r2SCAN+rVV10 run on free-standing fluorite-type CeO2 (Fm-3m) nanosheet with (100) faces and 6 cation layers, with 1 × (3 O → 2 N) substitution on each surface per 29 Å² cell (remark: not checked against measurements) finished: average net cation charge from Bader analysis in cation layer 1 from the surface, mean of both surfaces = 2.09 e, average net cation charge from Bader analysis in cation layer 2 from the surface, mean of both surfaces = 2.30 e, average net cation charge from Bader analysis in cation layer 3 from the surface, mean of both surfaces = 2.38 e
RPBE//r2SCAN+rVV10 run on 2×1-reconstructed Si(001) with rebonded SB steps, otherwise H-terminated, reaction SiH2CH3* + H* → SiH2* + CH4(g) (elimination from an adsorbed fragment; the group's CH3 leaves with the other site's H) at two neighbouring rebonded atoms at a step's foot (Si-SiH2CH3 and Si-H), 4.73 nm² supercell (remark: not checked against measurements) finished: ΔE‡ (from the start of the path) = 2.90 eV
HSE06 hybrid DFT run on HZO [Pc, #7], defect pair of O-site N and O-site N, ordered alloy, lowest-energy configuration for each charge state (remark: the supercell may bias an open shell's anisotropy; not checked against measurements) finished: sensitivity of the defect formation energy to biaxial tensile strain in the (001) plane, charge state +3, electron chemical potential at the VBM = -266 meV/%, rate of change of formation energy with axial tensile strain, stress applied along [100] only, charge +3, electron chemical potential at the valence band maximum = -145 meV/%
HSE06 hybrid DFT run on 4H-silicon carbide, defect pair of a vacancy on the C sublattice and C-site F, both on k sites of C, spin moment 0 μB in charge state +1 and 1 μB in charge state 0, metastable in charge state +1 (remark: one vibration describes it poorly; such barriers missed their lab check, and real ones can be far lower) finished: Marcus barrier for hole capture in charge state 0 = 0.91 eV
r2SCAN meta-GGA run on a Ga dangling bond (backed by two As and one O) near the interface of Al2O3 on cation-terminated In0.5Ga0.5As(001), 0.5 Å into the In0.5Ga0.5As from interface 1, the upper cation-terminated (001) face of In0.5Ga0.5As against Al2O3, total charge 0, reaction: Ga-H + H′2 → Ga-H′ + HH′ (remark: one path at one site in one model; not checked against measurements) finished: ΔEIS relative to a lone neutral passivated DB and H2 gas = -0.02 eV, energy at the top of the reaction barrier, taking the isolated uncharged passivated site plus H2 in vacuum as zero = 1.31 eV, relative energy of the final state (zero = neutral passivated site alone + H2 gas) = -0.01 eV
HSE06 ΔSCF on r2SCAN+rVV10 geometries run on bare monoclinic HfO2(-111), surface O atom (bonded to H and 2 Hf; 0.1 Å above the adsorbate-free surface's top heavy atom) beside reacted EtCOOH (split into C3H5O2 (on Hf) and H (on O)), coverage 0.76 per nm² (remark: its lab check passed, but had no case like this; other products may be lower) finished: binding energy Eb of the oxygen 1s level with respect to the vacuum level of the surface without adsorbates (calibrated to one measured line) = 537.24 eV, O 1s chemical shift referenced to the substrate's own O 1s line = 1.76 eV
HSE06 ΔSCF on r2SCAN+rVV10 geometries run on α-Al2O3 (0001) (hydroxylated, bridging OH: 15.3 nm⁻²), C atom (in a molecule with no bond to the surface; bonded to H and 2 C; one of 5 alike) of intact adsorbed SiPh(OMe)3, surface concentration Γ = 0.73 nm⁻² (remark: not checked against measurements) finished: core-level C 1s binding-energy shift (relative to C bonded to H and 2 C in gaseous SiPh(OMe)3, a mean over 5 such atoms) = -0.40 eV
PBEsol on rescaled r2SCAN geometries run on gold [Fm-3m, #225], interstitial Cl atom, in equilibrium with HCl and H2 at 1 bar each, compound phases excluded (remark: not checked against measurements; the small cell strains the interstitial, raising its energy) finished: log10 of the equilibrium concentration of dissolved Cl in atoms per host atom at 100 °C = -62.6, log10 of the equilibrium concentration of dissolved Cl in atoms per host atom at 400 °C = -36.8, log10 of the equilibrium concentration of dissolved Cl in atoms per host atom at 800 °C = -24.7